Computed values

HSE06 (relaxed in HSE06) gives substitutional F at the O site in amorphous InGaZnO₄ quenched at 270 K/ps (at an O site originally bonded to Ga at 1.90 Å, Zn at 1.98 Å, Zn at 2.05 Å, In at 2.19 Å) (remark: a learned potential made the glass; not checked against measurements; one site in one model) a Fermi level, counted upwards from the conduction band minimum, at which the ion takes two electrons and parts into a neutral O vacancy and a distant ion (charge +1) of 0.60 eV.